oxygen vacancy in low-density amorphous InGaZnO4 (5.53 g/cm³) / hybrid DFT (HSE06) (remark: a learned potential made the glass; not checked against measurements) / inter-sample standard deviation of the long-range activation barrier for migration from the deepest site, charge state +2: 0.19 eV
H at an interstitial site in amorphous In-Ga-Zn oxide (In:Ga:Zn = 1:1:2 at. ratio) / DD-PBE0 (remark: a learned potential made the glass; the activation energy is too high, to judge by measurements) / inter-sample standard deviation of the long-range activation barrier for migration from the deepest site, charge state +1: 0.15 eV